Calculations on the (001) surface plane of intermetallic Ni5GaAl2 (Cmmm) (non-spin-polarized) with DFT (r2SCAN) yield a surface energy of 2.22 J m-2.
With DFT-PBEsol, we obtain for the (20-21) surface plane of α2-Ti3Ga a surface energy of 2.09 J m-2.
Calculations on the (221) surface plane of Zr2NbSi2 (zirconium niobium silicide) (P4/mbm) with DFT (r2SCAN) yield a surface energy of 2.29 J m-2.
With r2SCAN+rVV10, we obtain for the (110) surface plane of Cu2TeS2 (C2/m) a surface energy of 0.20 J m-2.